Compound & System & Theory & Remark & Initial-state contribution to the O 1s binding energy shift from the average over O atoms in the defect-free film [eV] & Initial-state chemical shift of the O 1s XPS binding energy from the same atom's defect-free value [eV] \\
\hline
amorphous InGaZnO_x (In/Ga/Zn molar ratio 5/1/6) & O atom (bonded to 2 In and 2 Zn; 3.48 Å from the defect) at an O vacancy (charge +2; the missing O was bonded to 1 In, 1 Ga and 2 Zn; nearest metals In at 2.2 Å, Zn at 2.6 Å, Zn at 2.8 Å, Ga at 2.9 Å and Zn at 3.0 Å) & DFT (r2SCAN) & not checked against measurements; a learned potential made the glass; the structure isn't a minimum in HSE06; without the cell's charged background, about 0.2 eV higher per unit of positive charge; with the core hole its sign may differ & -0.01 & 0.04 \\
InGaZnO$_4$ in a low-density amorphous state at 4.75 g/cm³ & O atom (bonded to 1 In, 1 Ga and 2 Zn; 3.76 Å from the defect) at interstitial H (charge -1; as H on metal; nearest metals Ga at 1.6 Å, Ga at 3.3 Å, Zn at 3.5 Å, Zn at 3.5 Å and Ga at 3.6 Å) & DFT (r2SCAN) & not checked against measurements; a learned potential made the glass; usually not the lowest form at this charge; includes a lasting rearrangement of the glass; without the cell's charged background, about 0.2 eV higher per unit of positive charge; with the core hole its sign may differ & 0.37 & -0.12 \\